First-principles data

Compound & Case & Theory & Remark & Shortest bond from adsorbate W to surface Ga [Å] & Shortest bond from adsorbate O to surface Ga [Å] & Shortest bond from adsorbate C to surface O [Å] & Largest change in W-C bond length on adsorption [Å] & Largest change in C-O bond length on adsorption [Å] \\
\hline
W(CO)$_{6}$ on clean β-Ga$_{2}$O$_{3}$(010) & non-dissociative adsorption, θ = 0.73 nm⁻² & r²SCAN+rVV10 & the surface is metastable, as it has a lower form & 2.75 & 1.98 & 1.34 & 0.201 & 0.110 \\